Crystal & Symmetry & System & Theory & Remark & E$_{surf}$ [J m⁻²] \\
\hline
half-Heusler TiFeSb & - & (110) slab, thickness t = 6.2 Å & PBEsol & - & 1.75 \\
FePd & P63/mmc & (10-10) surface, 9.2 Å film & PBEsol & - & 1.81 \\
trigonal CdSiNSb & P3m1, trigonal & (11$\bar{2}$0) slab, thickness t = 7.8 Å & LDA & doubtful: it includes the strain energy of another functional's geometry & 0.47 \\
tetragonal PdSi & P4/nmm, tetragonal & (001) slab, thickness t = 20.1 Å & MACE-MPA-0 (machine-learned potential) & - & 1.21 \\